Computed values

Calculations on CoGe (Pm-3m) with DFT-r2SCAN yield a largest atomic magnetic moment of 1.00 μB, a saturation magnetisation μ_0M_s of 0.44 T, a spin polarization ratio at the Fermi energy (absolute value) of 31 % and a min(E_non-FM) − EFM of 79 meV per magnetic atom.
Calculations on VZn6 (R-3) with r2SCAN+rVV10 yield a density of 7.41 g/cm³, an E_hull (compound itself excluded from the hull) of 94 meV per atom, an E_coh of 2.11 eV/atom and a total DOS at the Fermi energy of 0.27 per eV per atom.
Calculations on the strontium bismuth mercury oxide Sr7Bi16HgO48 (P-31m, no. 162) with DFT-PBEsol yield a density of 7.20 g/cm³ and an E_hull (compound itself excluded from the hull) of 42 meV per atom.
Calculations on Ga2Si2O7 (P-1, no. 2) with DFT-r2SCAN yield a compression modulus of 137 GPa.
With DFT-r2SCAN, we obtain for an In4SiS4(201) slab (Pa-3, no. 205) a surface energy γ of 0.72 J/m^2.
Calculations on hexagonal Fe3Sn with DFT-r2SCAN yield a lowest formation energy of an AB + BA antisite defect pair of 2.05 eV.
With DFT-PBEsol, we obtain for a Zr4CN3(01-15) slab (R-3m, no. 166) a surface energy γ of 2.06 J/m^2.
With DFT-HSE06, we obtain for the tin niobium oxide SnNbO4 (Cm, no. 8) a calculated band gap of 1.96 eV.
Calculations on a Dy2SbSe(010) slab (Pmmn, no. 59) with DFT-r2SCAN (remark: on (010), N next to Dy, H to Dy and Sb) yield a dissociation barrier of adsorbed NH3 (r2SCAN) of 1.58 eV, a r2SCAN activation energy for NH3 dissociation from the gas phase of 0.54 eV and a transition-state (TS) energy for NH3 splitting at the r2SCAN level of 0.544 eV.
Calculations on dry ice (carbon dioxide) with CCSD(T) on pairs of molecules (with Hartree-Fock, MP2 and D4 for the rest) yield a CCSD(T) lattice energy of 28.8 kJ mol⁻¹.
Calculations on a neutral O monovacancy (VO) in barium zinc niobate (Cmmm, no. 65) with DFT-r2SCAN yield a vacancy-induced change in total magnetic moment of 0.00 μB.
Calculations on the sodium yttrium oxide Na5YO4 (Immm, no. 71) with DFT-r2SCAN yield an average volume per atom of 14.2 Å³ per atom.
Calculations on Ba6MgHf(BO3)6 (R-3) with DFT-r2SCAN yield a magnetization M of 0.00 Bohr magnetons per atom.
With DFT-r2SCAN, we obtain for AgSbSe (Pnma, no. 62) a modulus of rigidity of 11 GPa and a Young's modulus (Y) of 30 GPa.
With DFT-r2SCAN, we obtain for the (021) surface plane of Rh16Pt7Cu intermetallic (Cm, no. 8) a surface energy γ of 2.39 J/m^2.
Calculations on silver(I) oxalate (P21/c, no. 14) with DFT-r2SCAN yield a calculated band gap of 2.73 eV.